Zr3O2(0001) (space group No. 167) (slab: large) was studied in r2SCAN meta-GGA, where its H adsorption energy (r2SCAN) equals -1.09 eV. The (001) surface of Er2Rh2Al (space group Immm) was studied in r2SCAN meta-GGA, where its H adsorption energy (r2SCAN) equals -0.50 eV, its E_ads of CH3 (r2SCAN) equals 0.00 eV and its r2SCAN adsorption energy of H relative to that of CH3 equals -0.49 eV. Within r2SCAN meta-GGA, WC-type ZrSe(11-20) (slab: large) is found to have a H adsorption energy (r2SCAN) of -1.11 eV. Zr4BN2(001) (space group No. 12) (slab: large) was studied in r2SCAN meta-GGA, where its H adsorption energy (r2SCAN) equals -1.504 eV.